DFT results

Within r²SCAN on r²SCAN+rVV10 geometries, the reaction Si-F + H2S → Si-SH + HF of one molecule with one Si-F bond in FSG (SiOF) with 7 at.% F (modeled as Si$_{36}$F$_{8}$O$_{68}$) (at one 1.58 Å bond picked for a low transition state and for a low product, with the attacked Si bonded to 1 F and 3 O, and the leaving F to 1 Si) (remark: not checked against measurements; the glass is a bond-switching model) is found to have an E(pre-reaction complex) − E(empty glass) − E(free molecule) of -0.16 eV.
Within rev-vdW-DF2, O adatom on Ru(0001) already carrying 2.9 CH$_{2}$CHCH$_{2}$ species/nm² (A = 1.02 nm²) is found to have a nearest-neighbour O_ads–Ru_surf distance of 2.01 angstrom.
An ordered monolayer of C6H6O (R-OH → RO* + H*, R = phenyl, H* on a surface anion) on bare (110)-oriented RuO$_{2}$ surface (packing density 5.1 molecules/nm², 2 per supercell) was studied in rev-vdW-DF2 (remark: not checked against measurements; r2SCAN+rVV10's magnetism here may be an artefact; without spin, though the layer may be magnetic), where its average reaction energy per adsorbate (uncoated surface and gas as reference, negative = favourable) equals -1.73 eV and its grafting energy per unit area from the vapour onto the ungrafted surface (negative = favourable) equals -8.8 eV/nm².
An O atom (bonded to C; one of 2 alike) of intact adsorbed Mo(CO)6 on bare Ta(110) slab (surface coverage 0.81 nm⁻²) was studied in RPBE ΔSCF on r²SCAN+rVV10 geometries (remark: its lab check passed, but had no case like this; a charge-transfer final state, so the main line may lie higher), where its O 1s core-level binding energy (CLBE, Fermi-level reference, aligned to one measured peak) equals 532.26 eV.
Within HSE06 on r²SCAN+rVV10 geometries, a PtSSe/SnS$_{2}$ van der Waals bilayer in AbC AbC stacking, upper PtSSe layer with Se facing SnS$_{2}$, S facing vacuum and Pt in between (site letters run upward, cations lowercase and anions uppercase, layers constrained to equal in-plane lattice constants) (remark: not checked against measurements) is found to have a computed E$_{g}$ of 1.19 eV.
An In atom (bonded to 6 O; 3.63 Å from the defect) at an O vacancy with one H 2.4 Å away (charge -1; as H on metal; the missing O was bonded to 3 Ga; the metals nearest to the vacant site are Ga at 1.4 Å, Zn at 2.0 Å, Ga at 2.3 Å, Zn at 3.0 Å and Ga at 3.2 Å) in amorphous InGaZnO_x (In/Ga/Zn molar ratio 1/2/1) was studied in r2SCAN (remark: not checked against measurements; a learned potential made the glass; metals trap two of the electrons, and in HSE06 such forms are almost never as stable as charge +1; without the cell's charged background, about 0.2 eV higher per unit of positive charge; with the core hole its sign may differ), where its initial-state contribution to the In 1s binding energy shift from the average over In atoms in the defect-free film equals 0.19 eV and its initial-state contribution to the In 1s binding energy shift, referenced to the same atom with no defect present equals 0.07 eV.
the cleavage of adsorbed TaNBr$_{4}$ into adsorbed TaBr$_{4}$ and one N adatom on the N-terminated (10$\bar{1}$1) face of epsilon-TaN was studied in harmonic transition-state theory on r²SCAN+rVV10//rev-vdW-DF2 (remark: the same calculation in rev-vdW-DF2 missed its lab check on barriers; a lower path, on which other bonds change too, may exist), where its 200 °C forward rate constant, log10(k/s⁻¹) equals -15.0, its 300 °C forward rate constant, log10(k/s⁻¹) equals -10.1, its 400 °C forward rate constant, log10(k/s⁻¹) equals -6.7 and its log10(k$_{rev}$/s⁻¹) at 300 °C, per site at unit coverages equals -7.5.
the reaction Al(N(CH3)2)(dmap)* → Al(N(CH3)2)* + dmap* on Al-terminated NiAl(100) (dmap: 1-dimethylamino-2-propoxide) was studied in r²SCAN+rVV10//rev-vdW-DF2 (remark: the same calculation in rev-vdW-DF2 missed its lab check; only an estimate, as no saddle converged), where its activation energy from the adsorbed reactant equals 1.16 eV.